crystal	space group	functional	result
BaBiGaO4	P2_1/m, monoclinic	r²SCAN	electron Frohlich coupling 4.36; electron polaron binding 184 meV; hole Frohlich coupling 12.2; mean longitudinal polar phonon 39 meV
CdI2-type GeI2	-	r2SCAN+rVV10 and r2SCAN	electron Frohlich coupling 1.75; electron polaron binding 31 meV; electron polaron mass 0.45 m_e; hole Frohlich coupling 3.75; hole polaron binding 69 meV; mean longitudinal polar phonon 18 meV